First-principles data

crystal, space group, case, functional, remark, enthalpy of formation [eV/atom], expt.
PdPt5Ge3, Amm2, -, HSE06, -, -0.6, -
Ti2InTe4, No. 10, -, r2SCAN+SOC, doubtful: it includes the strain energy of another functional's geometry, -0.7, -
PuPt, No. 166, -, GGA-PBEsol, not the ground state, -0.5, -
Pb2Hg2Se3Te, P3m1, -, PET-OMat-S (machine-learned potential), -, -0.3, -
Ti3AsO2, No. 164, -, GGA-PBEsol, -, -1.8, -
NbMoTe4, -, sheet, PET-OMat-S (machine-learned potential), -, -0.4, -
Mo3SSe5, No. 8, -, r2SCAN+D3(BJ), -, -0.8, -
PNS2Cl6, No. 71, -, r2SCAN+D3(BJ), -, -0.4, -
cubic SrVO3, No. 221, -, SCAN, doubtful: it includes the strain energy of another functional's geometry, -3.1, -
Cu2PdAuSn2, P4/nmm, -, r²SCAN, -, -0.1, -
LaAlO3, No. 156, -, SevenNet-0 (machine-learned potential), -, -2.8, "LaAlO3 (perovskite, R-3c): formation enthalpy = -1801.6 kJ/mol (298 K)"
AgRhGeS4, No. 74, -, WC, -, -0.5, -
Ti2Sn3S5Se5, No. 8, -, PET-OMat-S+D3(BJ) (machine-learned potential), -, -0.7, -
Ge3Sn4, P-3m1, -, BEEF-vdW, doubtful: it includes the strain energy of another functional's geometry, 0.2, -
Y4IrTe3, No. 65, Imma order, optB88-vdW, doubtful: it includes the strain energy of another functional's geometry, -1.3, -
MoCr4Zn, F-43m, -, r²SCAN, -, 0.3, -
BiGaTeO6, No. 149, -, LDA, -, -1.7, -
Pd6In2SnSb, No. 187, -, BLYP, doubtful: it includes the strain energy of another functional's geometry, -0.2, -
Ca3EuBi16, No. 44, -, PBE+U, -, -0.3, -
In8P4As3Sb, P3m1, -, r²SCAN, -, -0.3, -
CSe2, No. 64, -, SevenNet-0 (machine-learned potential), doubtful: it includes the strain energy of another functional's geometry, 0.7, -
Mg6S5Te, No. 5, -, LDA, doubtful: it includes the strain energy of another functional's geometry, -1.3, -
NiSn2P3, No. 8, -, OFR2, doubtful: it includes the strain energy of another functional's geometry, -0.1, -
CsCl-type RhMn, -, -, MS2, not the ground state; doubtful: the cell's symmetry or starting geometry may have kept it from a lower structure, -0.2, -
FeTe3, No. 11, -, HSE06, doubtful: it includes the strain energy of another functional's geometry, 0.3, -
Co5Ti6, No. 71, -, TM, doubtful: it includes the strain energy of another functional's geometry, -0.3, -
RuFeO3, R3c, -, GGA-PBEsol, -, -1.1, -
Tl2SnF6, No. 225, -, GGA-PBEsol, -, -2.2, -
Mn2Fe5Pd3, No. 10, -, MACE-MPA-0 (machine-learned potential), -, 0.1, -
Ta4Ga3Al, No. 25, -, optB86b-vdW, doubtful: it includes the strain energy of another functional's geometry, -0.2, -
ZrPt2SSe5, No. 156, -, rev-vdW-DF2, -, -0.7, -
Ga2CS, No. 115, -, r²SCAN, -, -0.3, -